DFT results

(101)-oriented alpha-cristobalite SiO2 with 4.9 Q3 Si-OH surface sites per nm², band of the Si-O stretch of O bonded to Si and Zr (one mode per cell) at the reacting site before the step Zr-O-H* + Hf(NMe2)4 → Zr-O-Hf(NMe2)3* + HNMe2 (earlier: ZrCl4 binds at O-H and loses Cl as HCl, then H2O replaces the grafted group's Cl with OH, releasing HCl (three times)), 1.6 nm² cell by PBEsol => mean length of the stretching bonds 1.621 Å
a-InGaZnO4 with 6.9 surface OH sites per nm², band of the antisymmetric Mo-O stretch of O bonded to Mo (one mode per cell) at the reacting site before the step O-H* + O-MoO2Cl* → (O)2MoO2* + HCl (earlier: MoO2Cl2 binds at O-H and loses Cl as HCl), 1.2 nm² cell by PBEsol (remark: one small patch, and a learned potential made the glass) => mean length of the stretching bonds 1.715 Å
β-Si3N4(0001) with 6.0 NH2 and 6.0 NH per nm², band of the symmetric N-H stretch of hydrogen-bonded NH2 bonded to Ru and Si (one mode per cell) at the reacting site after the step Ru(dmbd)(CO)3 → Ru(dmbd)(CO)2* + CO (dmbd = 2,3-dimethylbutadiene), 1.5 nm² cell by PBEsol (remark: the product may have lower forms) => mean length of the stretching bonds 1.037 Å
Ge(100)-(2×1), with one SH and one H on each dimer, and every SH on the same side of the row, band of the S-H stretch of SH bonded to Ge and Hf (one mode per cell) at the reacting site after the step S-H* + HfCl4 → S-HfCl3* + HCl, 1.3 nm² cell by PBEsol (remark: the product may have lower forms) => mean length of the stretching bonds 1.361 Å
otherwise H-covered Si(110), band of the Si-H stretch of SiH bonded to three Si (mixed with the Ge-H stretch of GeH3 bonded to Si; 3 modes per cell) at the reacting site after the step Ge2H6(g) → GeH3* + GeH3* (at two bonded surface atoms (bare Si and bare Ge)), 1.3 nm² cell by r²SCAN+rVV10 (remark: the product may have lower forms) => mean length of the stretching bonds 1.492 Å, Cartesian force constant between the bond's two atoms (along the bond) 16.0 eV/Å², share of the named motion in the band 65 %